First-principles data

InN2STi4 (P-6m2), biaxially strained by +2.4% in the (11-20) plane, cell otherwise fixed | WC | calculated VBM–CBM gap 0.00 eV
LuNi5 (P6/mmm) | hybrid DFT (HSE06) (remark: doubtful: the run may have ended in a false, metastable or unconverged electronic or spin state) | magnetic moment per atom 0.38 μB per atom
Au3NiTi4 (P4/mmm) | MACE-MPA-0 (machine-learned potential) (remark: without LO-TO splitting) | highest phonon wavenumber at q = 0 (without LO–TO splitting) 228 cm-1
C5FeSe5 (C2/c) | hybrid DFT (HSE06) | calculated VBM–CBM gap 2.24 eV